chalcopyrite CuBS2; HSE06, of the electrons alone, at long wavelengths; refractive index: 2.612; birefringence: 0.050
Ba2FeO4 (space group Cmce); PBEsol+U, of the electrons alone, at long wavelengths; refractive index: 2.759; birefringence: 0.437